Calculated properties

r²SCAN run on triclinic AgCu2IrCl8 (space group P-1, no. 2) finished: ΔE_f = -0.68 eV atom⁻¹
r²SCAN run on monoclinic La2IrAuGa (space group P21/m, no. 11) finished: volume per atom = 24.3 Å^3/atom
r2SCAN shifted to the HSE06 gap run on orthorhombic LiNbO3 (space group Pnma, no. 62) finished: direct absorption onset at α = 1 μm⁻¹ = 4.02 eV, calculated energy difference ΔE (absorption onset minus band gap) = 0.10 eV, direct absorption onset at α = 10 μm⁻¹ = 4.14 eV, linear absorption coefficient (direct transitions, 589 nm) = 0.00 per μm, ideal solar cell efficiency for a 0.5 μm thick absorber with direct absorption only = 0.0 %
r²SCAN run on trigonal CsAlMo2O8 (space group P-3m1, no. 164) finished: elastic modulus c11 = 127 GPa, elastic modulus c12 = 51.9 GPa, elastic modulus c13 = 15.6 GPa, elastic modulus c33 = 25.3 GPa, elastic modulus c44 = 22.2 GPa, elastic modulus c14 = -1.3 GPa
HSE06 run on monoclinic Sr7Mn4O12 (space group P21/c, no. 14) finished: calculated E_g^dir = 2.90 eV
r²SCAN run on Ba3Ru2TaO9 (space group P63/mmc) finished: EFG V_zz (Ru) = 14.9 ×10²¹ V/m², EFG asymmetry (Ru) = 0.00, magnitude of the Ru quadrupole coupling constant = 166 MHz, maximum ruthenium nuclear quadrupole resonance (NQR) frequency = 49.9 MHz, EFG V_zz (Ta) = 3.78 ×10²¹ V/m², EFG asymmetry (Ta) = 0.00
r²SCAN run on tetragonal V3Fe (space group P4/mmm, no. 123) finished: small-sphere absorption in water over the 400–700 nm range = 11 μm²/μm³, small-sphere absorption in water over the 700–1350 nm range = 3.8 μm²/μm³
r2SCAN+rVV10 run on CH4LaNaO7P2 (space group P21/c) finished: distance to the convex hull = 71 meV/atom, atomisation energy per atom = 5.12 eV atom⁻¹, crystallographic density D_x = 3.40 g/cm3